First-principles data

Σ = 33 (118) STGB (misorientation axis [1-10]) in bcc tungsten
functional: DFT-r2SCAN
remark: not checked against measurements
separation energy: 5.86 J/m²

Σ3 [1-10] symmetric tilt GB with (111) boundary plane in fcc Ir
functional: DFT-r2SCAN
remark: not checked against measurements
separation energy: 4.87 J/m²